First-principles data

C dangling bond (backed by three Si, a C adatom over a second-layer C) near the interface of SiO2 on the polar faces of 4H-SiC, 0.5 Å into the amorphous SiO2 from interface 1, the Si face, (0001), of 4H-SiC against SiO2, total charge 0, reaction: C• + H2 → C-H + H | RPBE + transition-state theory with a kT/h prefactor (remark: one path at one site in one model; the released atom ends up bonded, not free; the same calculation in HSE06 missed its lab check) | log10 of the zero-point-corrected forward rate per second (at 125 °C): 7.5 | log10 of the zero-point-corrected forward rate per second (at 400 °C): 9.9 | log10 of the zero-point-corrected reverse rate per second (at 125 °C): -14.2 | log10 of the zero-point-corrected reverse rate per second (at 400 °C): -2.9